{"compound": "Ni₂Al₃", "space_group": "P3̄m1, trigonal", "system": "Fᵢ diffusion, transport along [001], the axis of lowest mobility", "method": "PBEsol + harmonic transition-state theory on rescaled r²SCAN geometries and vibrations", "remark": "not checked against measurements; the barrier within one plane is at rougher settings; one saddle of the network is mostly a move of host atoms, with an assumed prefactor; one hop wasn't confirmed by a DFT saddle, so a barrier may be higher; reaching this path from the most stable site may cost more", "log10 of the diffusion coefficient in m²/s at 100 °C": -50.2, "log10 of the diffusion coefficient in m²/s at 400 °C": -30.3, "log10 of the diffusion coefficient in m²/s at 800 °C": -21.2, "effective activation energy of diffusivity, −kB d(ln D)/d(1/T), at 400 °C [eV]": 3.30, "log₁₀[D₀/(m² s⁻¹)] at 400 °C": -5.6}